crystal  symmetry  case  theory  remark  result
gaseous SiMe2Cl2⁺  -  doublet, cation of: dichlorodimethylsilane  ωB97X-D3(BJ)  -  length of the shortest bond between central Si and ligand C 1.834 angstrom; maximum centre-to-ligand Si–C distance 2.194 angstrom; Si–Cl interatomic distance (central atom to ligand) 1.985 angstrom; C–Si–C valence angle 101 deg; smallest ∠(C–Si–Cl) 100 deg; largest carbon–silicon–chlorine bond angle 118 deg
gaseous Si(allyl)Me3  -  -  PBE0-D3(BJ)  -  shortest Si–C bond distance between the central atom and a ligand 1.874 angstrom; upper end of the range of central Si to ligand C distances 3.737 angstrom; partial charge on the central Si from IAO population analysis 1.19 e; q_Bader(Si), central atom 2.83 e
gaseous Si(CF3)4⁺  -  doublet, cation of: tetrakis(trifluoromethyl)silane  ωB97X-D3(BJ)  the ion is at best metastable  length of the shortest bond between central Si and ligand C 1.937 angstrom; maximum centre-to-ligand Si–C distance 2.327 angstrom; smallest C–Si–C bond angle 100 deg; ∠(C–Si–C)_max 117 deg
gaseous SiMe3(OEt)  -  name: ethoxytrimethylsilane  ωB97X-D3(BJ)  -  length of the shortest bond between central Si and ligand C 1.861 angstrom; maximum centre-to-ligand Si–C distance 1.871 angstrom; R_Si–O 1.658 angstrom; smallest C–Si–C bond angle 109 deg; ∠(C–Si–C)_max 111 deg; smallest ∠(C–Si–O) 105 deg
SiC (carborundum)  P63mc  4H, relaxed (pure) shear in the (11-22)[11-2-3] system  r²SCAN  -  d_min(Si–C) at peak stress (neighbor pairs of the unstrained lattice) 1.8 angstrom; largest separation of initially neighbouring silicon and carbon atoms at the highest stress reached 2.18 angstrom
gaseous Si(vinyl)3⁻  -  singlet, anion of: trivinylsilicon  ωB97X-D3(BJ)  -  length of the shortest bond between central Si and ligand C 1.912 angstrom; maximum centre-to-ligand Si–C distance 1.921 angstrom; smallest C–Si–C bond angle 97 deg; ∠(C–Si–C)_max 100 deg
gaseous SiMe2(CF3)  -  name: dimethyl(trifluoromethyl)silicon  ωB97X-D3(BJ)  -  length of the shortest bond between central Si and ligand C 1.868 angstrom; maximum centre-to-ligand Si–C distance 1.941 angstrom; smallest C–Si–C bond angle 106 deg; ∠(C–Si–C)_max 114 deg
gaseous SiMe3(OAc)⁻  -  doublet, anion of: (acetato)trimethylsilane  ωB97X-D3(BJ)  the ion is at best metastable  length of the shortest bond between central Si and ligand C 1.899 angstrom; maximum centre-to-ligand Si–C distance 1.940 angstrom; length of the shortest bond between central Si and ligand O 1.736 angstrom; maximum centre-to-ligand Si–O distance 1.969 angstrom; smallest C–Si–C bond angle 98 deg; ∠(C–Si–C)_max 113 deg